C$_7$H$_7$IO (#29) by r²SCAN+rVV10 → I 5p orbital occupancy per atom 4.9, iodine 5p band centre (filled states only, valence band top at zero) -1.62 eV
Rb$_2$CaPbF$_6$ (#225) by r2SCAN → Rb 4p orbital occupancy per atom 6.0, rubidium 4p band centre (filled states only, valence band top at zero) -9.47 eV, Pb 6s orbital occupancy per atom 1.9, lead 6s band centre (filled states only, valence band top at zero) -4.36 eV, Pb 6p orbital occupancy per atom 0.7, lead 6p band centre (filled states only, valence band top at zero) -3.60 eV
LaSc$_2$Ru (#123) by r2SCAN → Ru 4d orbital occupancy per atom 7.5, mean energy of the filled ruthenium 4d states measured from the Fermi level -2.16 eV
CoRu$_3$As$_8$ (#10) by r2SCAN → As 4p orbital occupancy per atom 3.3, mean energy of the filled arsenic 4p states measured from the Fermi level -3.90 eV
Mn2Rh5SnB2 (P4/mbm) by r2SCAN → Sn 5p orbital occupancy per atom 2.7, mean energy of the filled tin 5p states measured from the Fermi level -4.47 eV, B 2p orbital occupancy per atom 2.4, mean energy of the filled boron 2p states measured from the Fermi level -4.89 eV
C$_{22}$H$_{10}$N$_8$PtS$_8$ (#2) by r²SCAN+rVV10 → Pt 5d orbital occupancy per atom 8.7, platinum 5d band centre (filled states only, valence band top at zero) -3.29 eV, C 2p orbital occupancy per atom 2.6, carbon 2p band centre (filled states only, valence band top at zero) -5.70 eV, N 2p orbital occupancy per atom 3.4, nitrogen 2p band centre (filled states only, valence band top at zero) -4.59 eV
C$_{18}$H$_{17}$N$_3$O$_2$ (#2) by r²SCAN+rVV10 → C 2p orbital occupancy per atom 2.8, carbon 2p band centre (filled states only, valence band top at zero) -4.65 eV, H 1s orbital occupancy per atom 0.7, hydrogen 1s band centre (filled states only, valence band top at zero) -5.30 eV, O 2p orbital occupancy per atom 4.4, oxygen 2p band centre (filled states only, valence band top at zero) -3.64 eV
Zr$_4$In$_2$CP (#164) by r2SCAN → Zr 4d orbital occupancy per atom 3.0, mean energy of the filled zirconium 4d states measured from the Fermi level -2.35 eV, In 5s orbital occupancy per atom 1.2, mean energy of the filled indium 5s states measured from the Fermi level -5.15 eV, In 5p orbital occupancy per atom 2.2, mean energy of the filled indium 5p states measured from the Fermi level -2.06 eV
BaNiN (Pnma) by r2SCAN → Ba 5p orbital occupancy per atom 6.0, mean energy of the filled barium 5p states measured from the Fermi level -13.39 eV, Ni 3d orbital occupancy per atom 8.6, mean energy of the filled nickel 3d states measured from the Fermi level -2.14 eV, N 2p orbital occupancy per atom 4.4, mean energy of the filled nitrogen 2p states measured from the Fermi level -3.67 eV
MnZn2Ga (P4/mmm) by r2SCAN → Mn 3d orbital occupancy per atom 5.9, mean energy of the filled manganese 3d states measured from the Fermi level -2.74 eV, Zn 3d orbital occupancy per atom 9.9, mean energy of the filled zinc 3d states measured from the Fermi level -7.87 eV, Ga 4s orbital occupancy per atom 1.5, mean energy of the filled gallium 4s states measured from the Fermi level -7.17 eV
Ru$_2$HfSi (#225) by r2SCAN → Ru 4d orbital occupancy per atom 7.5, ruthenium 4d band centre (filled states only, valence band top at zero) -3.18 eV, Hf 5d orbital occupancy per atom 3.0, hafnium 5d band centre (filled states only, valence band top at zero) -3.76 eV, Si 3p orbital occupancy per atom 2.7, silicon 3p band centre (filled states only, valence band top at zero) -4.90 eV
Sn$_4$GeSe$_5$ (#79) by r²SCAN+rVV10 → Se 4p orbital occupancy per atom 4.5, selenium 4p band centre (filled states only, valence band top at zero) -3.50 eV
C$_{11}$H$_{12}$Au$_2$Cl$_8$N$_2$ (#46) by r²SCAN+rVV10 → C 2p orbital occupancy per atom 2.8, carbon 2p band centre (filled states only, valence band top at zero) -4.93 eV, Cl 3p orbital occupancy per atom 5.4, chlorine 3p band centre (filled states only, valence band top at zero) -1.38 eV
ZrTiPd$_2$Sn$_2$ (#6) by r2SCAN → Sn 5s orbital occupancy per atom 1.4, tin 5s band centre (filled states only, valence band top at zero) -7.56 eV, Sn 5p orbital occupancy per atom 3.1, tin 5p band centre (filled states only, valence band top at zero) -2.47 eV
BaPtAgSn$_2$ (#129) by r2SCAN → Ba 5p orbital occupancy per atom 6.0, mean energy of the filled barium 5p states measured from the Fermi level -13.44 eV, Pt 5d orbital occupancy per atom 9.1, mean energy of the filled platinum 5d states measured from the Fermi level -3.40 eV, Ag 4d orbital occupancy per atom 9.8, mean energy of the filled silver 4d states measured from the Fermi level -4.85 eV
Sr$_6$AlRu$_2$O$_{12}$ (#12) by r2SCAN → Al 3p orbital occupancy per atom 0.6, mean energy of the filled aluminum 3p states measured from the Fermi level -5.34 eV, Ru 4d orbital occupancy per atom 5.8, mean energy of the filled ruthenium 4d states measured from the Fermi level -4.81 eV, O 2p orbital occupancy per atom 5.2, mean energy of the filled oxygen 2p states measured from the Fermi level -3.76 eV
LaTh$_3$N$_4$ (#65) by r2SCAN → Th 5f orbital occupancy per atom 0.6, mean energy of the filled thorium 5f states measured from the Fermi level -2.54 eV, N 2p orbital occupancy per atom 3.9, mean energy of the filled nitrogen 2p states measured from the Fermi level -3.40 eV
Ba$_2$Cu$_3$GaSn$_4$ (#115) by r2SCAN → Ga 4p orbital occupancy per atom 2.3, mean energy of the filled gallium 4p states measured from the Fermi level -3.64 eV, Sn 5s orbital occupancy per atom 1.5, mean energy of the filled tin 5s states measured from the Fermi level -7.23 eV, Sn 5p orbital occupancy per atom 3.2, mean energy of the filled tin 5p states measured from the Fermi level -2.52 eV
Sc3ZrIn4 (Pmma) by r2SCAN → Sc 3d orbital occupancy per atom 1.9, mean energy of the filled scandium 3d states measured from the Fermi level -1.46 eV, Zr 4d orbital occupancy per atom 3.2, mean energy of the filled zirconium 4d states measured from the Fermi level -1.70 eV, In 5s orbital occupancy per atom 1.1, mean energy of the filled indium 5s states measured from the Fermi level -6.04 eV
AgNiSe2 (P63/mmc) by r2SCAN → Ag 4d orbital occupancy per atom 9.8, mean energy of the filled silver 4d states measured from the Fermi level -4.15 eV, Ni 3d orbital occupancy per atom 8.6, mean energy of the filled nickel 3d states measured from the Fermi level -2.66 eV, Se 4p orbital occupancy per atom 4.6, mean energy of the filled selenium 4p states measured from the Fermi level -3.55 eV
RbIn$_2$NpCl$_6$ (#146) by r²SCAN+U → Rb 4p orbital occupancy per atom 6.0, rubidium 4p band centre (filled states only, valence band top at zero) -10.46 eV, In 5s orbital occupancy per atom 1.9, indium 5s band centre (filled states only, valence band top at zero) -2.56 eV, In 5p orbital occupancy per atom 0.7, Np 6d orbital occupancy per atom 1.6
CsNa$_2$SbO$_4$ (#121) by r2SCAN → O 2p orbital occupancy per atom 5.1, oxygen 2p band centre (filled states only, valence band top at zero) -1.16 eV
LaGa4Am3O12 (Pm) by r2SCAN → Ga 4p orbital occupancy per atom 0.7, gallium 4p band centre (filled states only, valence band top at zero) -5.50 eV, Am 6d orbital occupancy per atom 1.1, americium 6d band centre (filled states only, valence band top at zero) -4.50 eV, Am 5f orbital occupancy per atom 6.2, americium 5f band centre (filled states only, valence band top at zero) -0.85 eV
Nb$_2$Al$_3$ (#43) by r2SCAN → Nb 4d orbital occupancy per atom 4.5, mean energy of the filled niobium 4d states measured from the Fermi level -2.30 eV, Al 3p orbital occupancy per atom 2.1, mean energy of the filled aluminum 3p states measured from the Fermi level -3.68 eV